DFT results

r²SCAN run on Sn4Sr4O11 (P1) finished: elastic constant (C45) = 9.7 GPa, elastic constant (C46) = -1.9 GPa, elastic constant (C56) = 2.4 GPa
r2SCAN+U run on V3O4F2 (P-1) finished: other spins edge below the valence band top = 1.99 eV, other spins edge above the conduction band bottom = 1.19 eV